Y3ONS2 (C2/m), S_{N} by r2SCAN with HSE06 band edges (remark: further charges may be stable) -> (+/0) defect level above the top of the valence band 3.16 eV, (+/0) defect level below the bottom of the conduction band 0.07 eV
tetragonal ZrO2(001) on Pb2ZrTiO6(110) [perovskite (100)] by r2SCAN+rVV10 with HSE06 band edges (remark: this method missed its lab check) -> conduction band discontinuity ΔE_c (positive if higher in the film) 1.03 eV
NbCoIr (P6_3/mmc) by r²SCAN (remark: With all its spins parallel, the crystal lies 16 meV per spin above this order in r2SCAN, which is far less than in the model. So its spins don't follow the model, and none of these values can be relied on) -> Néel temperature T_N 177 K, θ_CW 14 K
Cu2HgSnTe2S2 (Fmm2) by r2SCAN+rVV10 -> one-dimensional rms displacement of Cu atoms at 0 K 0.055 Å, one-dimensional rms displacement of Hg atoms at 0 K 0.046 Å, one-dimensional rms displacement of Sn atoms at 0 K 0.040 Å, one-dimensional rms displacement of Te atoms at 0 K 0.041 Å, one-dimensional rms displacement of S atoms at 0 K 0.054 Å
HgGaSbTe (R3m) by r2SCAN+rVV10 -> one-dimensional rms displacement of Hg atoms at 0 K 0.047 Å, one-dimensional rms displacement of Ga atoms at 0 K 0.047 Å, one-dimensional rms displacement of Sb atoms at 0 K 0.041 Å, one-dimensional rms displacement of Te atoms at 0 K 0.043 Å
Pt2Au2Zn3 (C2/m) by r²SCAN -> electric field gradient (EFG) V_zz at platinum nuclei 19.6 ×10²¹ V/m², Pt quadrupolar asymmetry parameter η_Q 0.10, electric field gradient (EFG) V_zz at gold nuclei 20.0 ×10²¹ V/m², Au quadrupolar asymmetry parameter η_Q 0.34, size of the Au NMR quadrupolar coupling C_Q 265 MHz, highest ν_NQR(Au) 135 MHz
4H SiC(0001)B covered by cubic GaN(111)A by r2SCAN+rVV10 -> work of separation 6.98 J/m^2, minimum interfacial distance 1.78 Å, interface dipole (ID) -1.81 eV
Au on In2AsP(001) by r²SCAN -> areal energy density of the interface 0.38 J/m^2
NbAuAl (P-6m2) by r²SCAN -> electric field gradient (EFG) V_zz at gold nuclei 11.7 ×10²¹ V/m², Au quadrupolar asymmetry parameter η_Q 0.00
In12Sn3Bi (P4/mmm) by r²SCAN -> E above hull 80 meV per atom
Y3Fe (Cmcm) by r2SCAN+SOC -> Fe orbital magnetic moment (spin quantization axis along b) 0.051 μB
HfNiRhIr (Pmmm) by r²SCAN -> size of the Ir NMR quadrupolar coupling C_Q 201 MHz, highest ν_NQR(Ir) 115 MHz
strontium chromite (SrCrO3) (I4/mcm) by r2SCAN+U -> E_form -2.6 eV per atom
Tb3WO6(BO3) (P6_3), V_{W} by HSE (remark: further charges may be stable; 4f levels left out) -> (3+/0) defect level above the top of the valence band 1.85 eV, (3+/0) defect level below the bottom of the conduction band 3.01 eV, (0/2−) defect level above the top of the valence band 1.90 eV, (0/2−) defect level below the bottom of the conduction band 2.96 eV
K2LiVO4 (C2/m), at 300 K by r²SCAN -> lattice thermal conductivity (κ_l) along [100] 1.5 W/m·K
ZrSi2O6 (C2/c), Zr_{Si} by r2SCAN with HSE06 band edges -> (−/2−) defect level above the top of the valence band 6.70 eV, (−/2−) defect level below the bottom of the conduction band 0.09 eV
Pb2V2O5(SeO3)2 (P-1), r²SCAN-relaxed geometry by evGW0 -> calculated VBM–CBM gap 4.5 eV; vs experiment: Pb2V2O5(SeO3)2 (triclinic): band gap = 2.39 eV
monoclinic yttrium oxide, Dy_{Y}, most favourable growth environment for this defect, position 4i, (x, y, z) = (0.19, 0, 0.14) by r2SCAN with HSE06 band edges (remark: further charges may be stable) -> formation energy at the VBM for charge state 0 0.12 eV
manganese aluminate (MnAl2O4) (Imma) by r2SCAN+SOC -> magnetocrystalline anisotropy coefficient 0.046 MJ/m³, E_MAE 0.020 meV per magnetic atom
SrVGe3 (P63/mmc) by r2SCAN+SOC -> magnetocrystalline anisotropy coefficient 0.026 MJ/m³, E_MAE 0.016 meV per magnetic atom
Sr2InIrO6 (Fm-3m) by r²SCAN -> Curie temp. 105 K
PbS(110) on AlWO4(20-1) by r2SCAN+rVV10 with HSE06 band edges (remark: this method missed its lab check) -> conduction band discontinuity ΔE_c (positive if higher in the film) -0.12 eV
Ag2ZnIn2S5 (Cm) by r2SCAN+SOC (remark: The undoped crystal's own electrons and holes change the coefficient by 10 μV/K or more up to 10¹⁸ per cm³ at 600 K and up to 10¹⁹ at 900 K, and the second set's often at heavier doping and lower temperature too. Those values, of which some even have their sign reversed, hang on the gap, and on giving electrons and holes the same relaxation time. r2SCAN usually makes a gap too narrow. HSE06 gives these bands a gap of 1.25 eV) -> 300 K thermoelectric power (TEP) without doping -650 μV K⁻¹
BaMg2Bi2(0001) contacted by TmMg(110) by r2SCAN+rVV10 with HSE06 band edges (remark: this method failed a lab check: a barrier's change between two metals on one substrate; 4f levels left out) -> n-type barrier height 0.14 eV, p-type barrier height 0.35 eV
P-43m Cu3NbS4(110) on R-3m KLaS2(0001) by r2SCAN+rVV10 -> work of separation 0.80 J/m^2, interface dipole (ID) 4.85 eV
Mn2Bi3 (R-3c) by r²SCAN -> elastic stiffness constant C14 0.3 GPa
Mn2ZnC (R3m) by r2SCAN+SOC -> magnetocrystalline anisotropy coefficient 0.33 MJ/m³, E_MAE 0.048 meV per magnetic atom
RbFeRu2O8 (C2/m) by r2SCAN+SOC -> magnetocrystalline anisotropy coefficient 0.36 MJ/m³, E_MAE 0.15 meV per magnetic atom
Ni3Rh3Pt2 (Pmmm) by r²SCAN -> electric field gradient (EFG) V_zz at platinum nuclei -3.47 ×10²¹ V/m², Pt quadrupolar asymmetry parameter η_Q 0.02
Li3MgHg2 (P-3m1) by r²SCAN -> size of the Hg NMR quadrupolar coupling C_Q 70.1 MHz, highest ν_NQR(Hg) 35.1 MHz
NaY2OsO6 (P2_1/c), 189Os Mössbauer spectrum by r²SCAN -> eQV_zz(Os) -3.90 mm/s, electric field gradient (EFG) V_zz at osmium nuclei -5.48 ×10²¹ V/m², Os quadrupolar asymmetry parameter η_Q 0.92
TiSnO4 (Cm), Cl on O's site, site 2a at 0.12 0 0.78, in the growth that favours it most by r2SCAN with HSE06 band edges (remark: further charges may be stable) -> ΔH_f (E_F = E_VBM + E_g/2) 0.65 eV